We ran rev-vdW-DF2 on the band of the symmetric N-H stretch of NH2 bonded to Mo and N (one mode per cell) at the reacting site after the step N2H4 → NHNH2* + H* (N2H4 dissociates at a bond to H) on bare Mo(110) (1.1 nm² cell) (remark: such values missed their lab check in r2SCAN+rVV10; the product may have lower forms) and found that its vibrational frequency in the harmonic approximation is 3231 cm^-1.
We ran RPBE//rev-vdW-DF2 on the reaction WOCl4(g) + 3/2 chd(g) → W(s) + 4/3 C6H6(g) + CO(g) + 4 HCl(g) (chd: 1,3-cyclohexadiene) (remark: this method missed its lab check, putting depositions too far uphill) and found that its electronic energy of reaction is 2.38 eV, its ΔG at 200 °C with each gas at 1 bar is -0.54 eV, its ΔG at 300 °C with each gas at 1 bar is -1.06 eV and its ΔG at 400 °C with each gas at 1 bar is -1.58 eV.
When a W atom (bonded to 10 W at 2.65 to 3.15 Å and 1 Hf at 3.15 Å; 3.8 Å from the defect's centre; in the electrode's outer plane) at N on O's site (1.5 Å outside the electrode's outer plane) in a stack of monoclinic HfO2(010) sandwiched between W(110) electrodes is calculated with r2SCAN ΔSCF (remark: atoms' shifts narrowly missed their lab check; one small model of the interface; atoms move off their sites), the W 4f binding energy shift with respect to the same atom without the defect is -0.51 eV.
We ran HSE06 on the C vacancy (V_C) near the Al2O3/4H-SiC(0001) interface (in 4H-SiC at a depth of 4.0 Å from its Si-face (0001) interface with Al2O3 (no. 1), 4 Si in the site's first shell) (remark: one site in one model) and found that its net spin moment, q = -1 is 1 μ_B, its R_min(Si-Si) across the vacancy (charge -1) is 2.50 angstrom and its maximum Hirshfeld spin moment on a single atom (Si), charge state -1 is 0.21 μ_B.
When an O atom (bonded to 1 In and 2 Ga; 2.96 Å from the defect) at an O vacancy (charge 0; the missing O was bonded to 3 Ga; nearest metals Ga at 1.4 Å, Ga at 1.7 Å, Ga at 2.8 Å, Ga at 3.1 Å and Ga at 3.3 Å) in amorphous In-Ga-O with In:Ga = 1:5 is calculated with HSE06 on r2SCAN geometries (remark: such values missed their lab check; a learned potential made the glass; includes a lasting rearrangement of the glass), the C_Q (e²qQ/h) of ¹⁷O is 6.82 MHz.
We ran LDA on HfO2:(Ca,W) in the polar Pca2₁ phase, on 3.12% and 3.12% of cation sites respectively (relaxed lattice parameters and positions (zero stress), one Hf30CaWO64 SQS, no configurational averaging) (remark: not checked against measurements) and found that its average ion-clamped dielectric constant ε_∞ is 5.23.
When Be on Si's site next to S on C's site in 4H-SiC (P63mc) (4H polytype, charge +1, spin 1/2, on the hexagonal site of Si and the quasi-cubic site of C, about C1 symmetry, nucleus: Si with 4 C at 1.87 to 1.90 Å, 1.87 Å from the atom with the most spin) is calculated with HSE06 (remark: the isotropic part lacks core polarization), the eigenvalue of A(²⁹Si) closest to zero is 23.6 MHz, the ²⁹Si principal hyperfine coupling constant (intermediate in magnitude) is 27.7 MHz and the largest-magnitude principal value of the ²⁹Si hyperfine tensor is 29.6 MHz.
When Na/Ga co-substituted ZnO in the layered hexagonal phase, kept flat, with cation-site fractions of 16.7% and 16.7%, respectively (relaxed lattice parameters and positions (zero stress), one Zn32Na8Ga8O48 SQS, no configurational averaging) is calculated with LDA (remark: not checked against measurements), the total energy relative to the wurtzite structure is 66.6 meV per formula unit.